DFT results

Experiment gives bulk AgCl (Fm-3m) a band gap of 3.25 eV (indirect). HSE06@PBE gives the (10-10) surface of AgCl (P63mc) (10.9 Å film) a calculated electronic band gap of 2.76 eV.
DFT-PBE predicts that the point defect S$_{\mathrm{P}}$ (next to 6 Mn and 3 Ni) in hexagonal MnNiP (P$\bar{6}$2m) (1 in every 9 substituted) has a near-Fermi-level density of states (DOS, window half-width ≈ 0.4 eV) of 0.685 states/eV per atom, a spin polarization P close to the Fermi level of -35.47 %, a net μ$_{spin}$ per cell of 21.79 Bohr magnetons and a highest spin moment of any atom of 2.426 Bohr magnetons.
Measurements on PbS (Fm-3m) find a longitudinal speed of sound of 3450 m/s (300 K, ultrasonic pulse-echo), a transverse speed of sound of 1840 m/s (cubic, 298 K) and a Debye temperature of 227 K (200 K, calorimetric). PET-OMat-S (machine-learned potential) gives galena (PbS) (Fm-3m) a v$_L$ (polycrystal) of 3.385 km/s, a v$_t$ (polycrystal) of 1.892 km/s and a Debye temperature from elastic constants of 208.9 K.
DFT (LDA) gives a tetragonal LiCoAs(001) slab (P4/nmm) (thickness t = 12.1 Å) (remark: doubtful: it includes the strain energy of another functional's geometry) a surface energy of 0.47 J/m2.
DFT-PBEsol predicts that a neutral O vacancy (next to 2 Al and 2 Co) in Co3Al2GeO8 (Imm2) (28-atom cell, from the pure elements) has an E$_f$ of 4.80 eV.
PBE+D3 gives triclinic Mg$_2$CdSnZn$_4$O$_8$ (P1) a cell volume per atom of 13.5 Å^3/atom.
DFT (r2SCAN) gives the point defect V$_{\mathrm{Si}}^{0}$ in hexagonal ordered Ge$_{1.5}$Si$_{1.5}$N$_4$ (P$\bar{6}$) (28-atom simulation cell, with respect to the elemental phases) an E$_f$ of 11.99 eV.
DFT-PBE gives tetragonal WAlBi (I4mm) a near-Fermi-level density of states (DOS, window half-width ≈ 0.2 eV) of 0.319 states/eV per atom, an average band velocity magnitude at E$_F$ of 4.047 10⁵ m/s, a VRH shear modulus G of 83.81 GPa, a VRH Young's modulus of 204.3 GPa, a C11 of 227.1 GPa and a C12 of 95.35 GPa.
PET-OMat-S+D3(BJ) (machine-learned potential) gives a sheet of BiSbSeTe2 (R3m) (1 layer) an energy of cleavage of 0.39 J/m2.
DFT-PBEsol gives a tetragonal ordered InAs$_{0.8}$Sb$_{0.2}$(100) slab (I$\bar{4}$m2) (thickness t = 6.6 Å) an average nearest-neighbor distance of 2.658 Å, a geometric slab thickness excluding atomic radii of 5.177 Å and a shortest interatomic contact of 2.631 Å.
PBE0@PBE gives a two-dimensional crystal of Janus SnSSe (1-layer slab) (remark: doubtful) a conduction band minimum below the vacuum level of 4.84 eV.
LDA (VWN) gives a (001) film of NiFe (about 9 Å thick ({10-10} on the underlying hexagonal axes), with Ru for the outermost Fe) a near-Fermi-level density of states (DOS, window half-width ≈ 0.2 eV) of 1.425 states/eV per atom, a spin polarization P close to the Fermi level of -24.97 % and a highest spin moment of any atom of 2.559 Bohr magnetons.
BLYP gives rhombohedral NaScSTe (R3m) a cell volume per atom of 25.8 Å^3/atom.
r²SCAN+rVV10 predicts that a two-dimensional crystal of monoclinic pentascandium octachloride (C2/m) (1-layer slab) (remark: doubtful) has a near-Fermi-level density of states (DOS, window half-width ≈ 0.2 eV) of 0.401 states/eV per atom.
DFT (r2SCAN) predicts that hexagonal HfCoB (P$\bar{6}$2m) (remark: doubtful: it includes the strain energy of another functional's geometry) has a formation energy per atom of -0.65 eV atom⁻¹.
DFT (LDA) predicts that a 2H-carborundum(10$\bar{1}$0) slab (H-terminated 13.3 Å slab) (remark: doubtful: it includes the strain energy of another functional's geometry) has a surface formation energy with respect to the bulk and H$_2$ molecules of -0.099 J/m2.
r²SCAN+rVV10 predicts that NaLiAl2Se4 (C2221) (remark: doubtful: it includes the strain energy of another functional's geometry) has a formation energy per atom of -1.18 eV atom⁻¹.
DFT-PBE predicts that a tetragonal Cs$_2$HgO$_2$(110) slab (I4/mmm) (thickness t = 6.4 Å) has an average nearest-neighbor distance of 2.334 Å, a geometric slab thickness excluding atomic radii of 3.250 Å and a shortest interatomic contact of 1.990 Å.
DFT-PBEsol gives D019 Mg$_3$Sn a near-Fermi-level density of states (DOS, window half-width ≈ 0.2 eV) of 0.443 states/eV per atom.
r²SCAN+SOC gives the (100) surface of ThGeTe (I4/mmm) (8.3 Å film) (remark: doubtful: it includes the strain energy of another functional's geometry) a surface energy of 0.98 J/m2.
revPBE predicts that the point defect Bi$_{\mathrm{Si}}$ (site 1 of 2) in trigonal Pd$_6$GeSi$_2$ (P3) (1 in every 6 substituted) has a near-Fermi-level density of states (DOS, window half-width ≈ 0.4 eV) of 0.217 states/eV per atom.
MACE-MPA-0 (machine-learned potential) predicts that a monoclinic W$_3$GeSi$_5$(001) slab (C2) (thickness t = 6.6 Å) has a surface energy of 1.78 J/m2.
HSE06@PBE predicts that a wurtzite Si$_{0.5}$Ge$_{0.5}$(10$\bar{1}$0) slab (H-terminated 16.9 Å slab) (remark: doubtful: the k-mesh, or the interpolation on it, may be too coarse) has an E$_{vac}$ − E$_{VBM}$ of 4.60 eV.
Experimentally, GaTe (C2/m) has an ionisation energy of 4.95 eV. vdW-DF2 gives a sheet of epsilon-GaTe (P-6m2) (3 layers) an E$_{vac}$ − E$_{VBM}$ of 4.85 eV.
PBE+D3(BJ) gives a two-dimensional crystal of epsilon-indium(II) selenide (3-layer-thick film) an E$_{vac}$ − E$_{VBM}$ of 5.49 eV.
r²SCAN+D3(BJ) gives a sheet of InS (P-6m2) (4 layers) a conduction band minimum below the vacuum level of 4.63 eV.
DFT (LDA) predicts that a B20 chromium monosilicide(001) slab (thickness t = 9.1 Å) (remark: doubtful: it includes the strain energy of another functional's geometry) has a surface energy of 2.55 J/m2.
DFT (LDA) gives the point defect Na$_{\mathrm{Ti}}^{0}$ in tetragonal Na$_2$Ti$_2$Sb$_2$O (I4/mmm) (35-atom simulation cell, with respect to the elemental phases) (remark: doubtful: it includes the strain energy of another functional's geometry) an E$_f$ of 1.50 eV.
HSE06@PBE predicts that the point defect W$_{\mathrm{Mo}}$ in scheelite-type strontium molybdate(VI) (I4$_1$/a) (1 in every 4 substituted) has a calculated max. energy gap near E$_F$ of 5.591 eV and a calculated energy separation between the highest filled and lowest empty states of 5.591 eV.
DFT-PBEsol predicts that a tetragonal lanthanum orthoniobate(001) slab (I4$_1$/a) (thickness t = 5.7 Å) has an average nearest-neighbor distance of 1.940 Å, a geometric slab thickness excluding atomic radii of 4.588 Å and a shortest interatomic contact of 1.823 Å.
DFT-PBE predicts that a rhombohedral PbCdSeTe(11$\bar{2}$0) slab (R3m) (thickness t = 4.4 Å) has a surface energy of 0.10 J/m2.
DFT-PBE gives a rhombohedral K$_4$ZnP$_2$(11$\bar{2}$0) slab (R$\bar{3}$m) (thickness t = 8.5 Å) an average nearest-neighbor distance of 2.779 Å, a geometric slab thickness excluding atomic radii of 5.767 Å and a shortest interatomic contact of 2.220 Å.